Computed values

Q: What does r²SCAN give for the 10 non-hydroxyl O atoms (those within 4 Å of the defect) at interstitial H (charge -1; as a hydroxyl; nearest metals Ga at 2.3 Å, Zn at 2.6 Å, Ga at 2.6 Å, In at 2.8 Å and In at 2.8 Å) in amorphous In-Ga-Zn oxide (In:Ga:Zn = 2:1:3) (remark: not checked against measurements; a learned potential made the glass; metals trap two of the electrons, and in HSE06 such forms are almost never as stable as charge +1; includes a lasting rearrangement of the glass; without the cell's charged background, about 0.2 eV higher per unit of positive charge)?
A: The average initial-state O 1s BE shift vs. the same atoms in the defect-free cell is 0.14 eV.